[DFT-LDA] Ga2TeSe (P63mc, hexagonal): hole mass (harmonic mean over directions) = 0.127 m_e